HSE06 run on As2Se2Te [Cm] finished: computed band-gap energy = 1.07 eV [observed: As2Se2Te (amorphous): optical gap = 1.0 eV (298 K, glass; edge at 15% transmission, 0.178 cm thick (absorption about 8 cm-1), optical transmission)]